Simulation summary

At the r²SCAN+rVV10 level, the band of the N-H stretch of hydrogen-bonded NH bonded to two Si (the higher in wavenumber of 2 such; one mode per cell) at the reacting site after the step N-H* + SiH2I2 → N-SiH2I* + HI on β-Si3N4(0001) with 6.0 NH2 and 6.0 NH per nm² (1.5 nm² cell) (remark: such values missed their lab check in r2SCAN+rVV10; the product may have lower forms; rough for a hydrogen-bonded group) shows a Morse estimate of the anharmonic vibrational wave number of 3128 cm-1.

According to r²SCAN+rVV10, the band of the O-H stretch of hydrogen-bonded OH bonded to two Hf (2 modes per cell) at the reacting site before the step O-H* + SiMe3(NMe2) → O-SiMe3* + HNMe2 on hydroxylated (1̄11) face of monoclinic-phase HfO₂ with singly coordinated OH at 2.3 nm⁻² and bridging OH at 2.3 nm⁻² (1.3 nm² cell) (remark: such values missed their lab check in r2SCAN+rVV10; rough for a hydrogen-bonded group) has a Morse estimate of the anharmonic vibrational wave number of 2811 cm-1.